DFT results

BaFe(SeO4)2 in P-1 was studied in r2SCAN+U, where its occupation n_5p per Ba atom equals 6.0, its mean energy of the filled barium 5p states measured from the valence band edge equals -12.34 eV, its occupation n_3d per Fe atom equals 6.1, its mean energy of the filled iron 3d states measured from the valence band edge equals -3.32 eV, its occupation n_4p per Se atom equals 1.4 and its mean energy of the filled selenium 4p states measured from the valence band edge equals -7.35 eV.

Ge(oP32) was studied in DFT (r2SCAN), where its occupation n_4s per Ge atom equals 1.3, its mean energy of the filled germanium 4s states measured from the valence band edge equals -8.77 eV, its occupation n_4p per Ge atom equals 2.7 and its mean energy of the filled germanium 4p states measured from the valence band edge equals -3.28 eV.

La3IrSb in Pnma, no. 62 was studied in r2SCAN+rVV10, where its occupation n_5d per La atom equals 2.2, its lanthanum 5d band centre (filled states only, Fermi level at zero) equals -2.26 eV, its occupation n_4f per La atom equals 0.2, its lanthanum 4f band centre (filled states only, Fermi level at zero) equals -2.16 eV, its occupation n_5d per Ir atom equals 7.9 and its iridium 5d band centre (filled states only, Fermi level at zero) equals -2.91 eV.

Within DFT (r2SCAN), Ba7Ca2 in P-31m, no. 162 is found to have an occupation n_5p per Ba atom of 6.0 and a barium 5p band centre (filled states only, Fermi level at zero) of -14.64 eV.

tetradymite-type Sb2Te2Se in R-3m was studied in r2SCAN+rVV10, where its occupation n_5s per Sb atom equals 1.9, its mean energy of the filled antimony 5s states measured from the valence band edge equals -9.04 eV, its occupation n_5p per Sb atom equals 2.7, its occupation n_5s per Te atom equals 1.9, its mean energy of the filled tellurium 5s states measured from the valence band edge equals -11.40 eV and its occupation n_5p per Te atom equals 4.2.

SrGeS3 in C2/m, no. 12 was studied in r2SCAN+rVV10, where its occupation n_4s per Ge atom equals 1.2, its mean energy of the filled germanium 4s states measured from the valence band edge equals -10.07 eV, its occupation n_4p per Ge atom equals 2.2, its occupation n_3p per S atom equals 4.9 and its mean energy of the filled sulfur 3p states measured from the valence band edge equals -2.12 eV.

CeGdS3 in Pnma was studied in DFT (r2SCAN), where its occupation n_5d per Ce atom equals 1.8, its occupation n_4f per Ce atom equals 1.2, its mean energy of the filled cerium 4f states measured from the valence band edge equals -0.36 eV, its occupation n_5d per Gd atom equals 1.8, its occupation n_4f per Gd atom equals 7.1 and its mean energy of the filled gadolinium 4f states measured from the valence band edge equals -5.29 eV.

PbBi2Nb2O9 in Cmc21, no. 36 was studied in DFT (r2SCAN), where its occupation n_6p per Bi atom equals 1.3, its mean energy of the filled bismuth 6p states measured from the valence band edge equals -3.45 eV, its occupation n_4d per Nb atom equals 2.5, its mean energy of the filled niobium 4d states measured from the valence band edge equals -3.99 eV, its occupation n_2p per O atom equals 4.9 and its mean energy of the filled oxygen 2p states measured from the valence band edge equals -2.58 eV.

MgNi2AsO6 in P1, no. 1 was studied in r2SCAN+U, where its occupation n_3d per Ni atom equals 8.1, its mean energy of the filled nickel 3d states measured from the valence band edge equals -3.12 eV, its occupation n_4s per As atom equals 0.7, its mean energy of the filled arsenic 4s states measured from the valence band edge equals -9.94 eV, its occupation n_4p per As atom equals 1.1 and its mean energy of the filled arsenic 4p states measured from the valence band edge equals -6.09 eV.

Within r2SCAN+rVV10, H2ICl2 in C2/c, no. 15 is found to have an occupation n_1s per H atom of 0.4, a hydrogen 1s band centre (filled states only, Fermi level at zero) of -6.65 eV, an occupation n_5p per I atom of 5.0, an iodine 5p band centre (filled states only, Fermi level at zero) of -2.11 eV, an occupation n_3p per Cl atom of 5.3 and a chlorine 3p band centre (filled states only, Fermi level at zero) of -3.58 eV.

Within r2SCAN+rVV10, C2H3AgN6O2 in P21/c is found to have an occupation n_2p per N atom of 2.9, a mean energy of the filled nitrogen 2p states measured from the valence band edge of -5.40 eV, an occupation n_1s per H atom of 0.7 and a mean energy of the filled hydrogen 1s states measured from the valence band edge of -6.03 eV.

Within DFT (r2SCAN), Eu2GeB2O8 in Pbcn, no. 60 is found to have an occupation n_5d per Eu atom of 1.1, a mean energy of the filled europium 5d states measured from the valence band edge of -3.13 eV, an occupation n_4f per Eu atom of 6.2, a mean energy of the filled europium 4f states measured from the valence band edge of -1.06 eV, an occupation n_4s per Ge atom of 0.6 and a mean energy of the filled germanium 4s states measured from the valence band edge of -7.58 eV.